{"formula": "ZrTa₄C₅", "sg": "I4/mmm", "case": "(001) slab, 11.2-Å-thick slab", "xc": "hybrid DFT (HSE06)", "WF [eV]": 3.48, "experimental value": "Ta0.8Zr0.2C (alloy): work function 4.01 eV (polycrystal, 1800 K, effective work function for A = 120 A/cm2/K2, vacuum hot-pressed, thermionic emission)"}
{"formula": "ordered Ta₀.₅Nb₀.₅VN₂", "sg": "P6̄m2", "case": "substitutional F on the N site (next to 3 Ta and 3 V), substituted fraction x = 1/16", "xc": "vdW-DF-cx", "remark": "doubtful: it includes the strain energy of another functional's geometry", "ΔE_sub [eV]": 1.90}